DFT results

La2O2Se [P-3m1, no. 164], arsenic-on-selenium substitution (AsSe), 1 in every 6 substituted by WC (remark: doubtful: it includes the strain energy of another functional's geometry) → substitution energy E_sub 2.97 eV
Sb2SnZn [I-42d, no. 122], indium-on-tin substitution (InSn), 1 in every 8 substituted by PET-OMat-S (machine-learned potential) → substitution energy E_sub 0.03 eV
ordered W0.75Mo0.25O3 [P4, no. 75], niobium-on-tungsten substitution (NbW) (site 2 of 3), 1 in every 6 substituted by PET-OMAD-S (machine-learned potential) → substitution energy E_sub -0.13 eV
Au2In2SnSb [Pmm2], Pb substituting for In (site 1 of 4), 1 in 8 by SevenNet-0 (machine-learned potential) → substitution energy E_sub 0.18 eV